InMgSr4 (C2/c) by r2SCAN → In-site V_zz 9.94 ×10²¹ V/m², In quadrupolar asymmetry parameter η_Q 0.55, unsigned quadrupole coupling constant (QCC) of In 185 MHz, frequency of the uppermost In NQR line 30.1 MHz
K2LaO4Pu (P2/m) by HSE06 → calculated energy band gap 2.64 eV